Calculated properties

Experimentally, PbCO3 (cerussite, Pnma) has a density of 6.5 g/cm³. rev-vdW-DF2 gives hexagonal PbCO$_3$ (P6$_3$mc) a crystal density of 6.56 g/cm^3 and an energy above the convex hull of competing phases of 25 meV/atom.
r2SCAN meta-GGA gives tetragonal ScGaO$_3$ (I-4m2) a net magnetic moment μ of 0.00 μB/atom.
r2SCAN with independent particles and HSEsol's gap predicts that orthorhombic AuSi$_2$P$_3$ (Cmc2$_1$) (gap: own, wavelength: 1310, thickness: 500) has a spread in the absorption edge across light polarizations of 0.05 eV, an α at λ = 1310 nm of 0.00 per μm, a maximum theoretical power conversion efficiency (PCE) of a solar absorber layer 500 nm thick of 21.5 % and an electronic contribution to the relative permittivity at the independent-particle level of 13.24.
r2SCAN meta-GGA predicts that rhombohedral MnF$_3$ (R-3c) has a net magnetic moment μ of 1.00 μB/atom.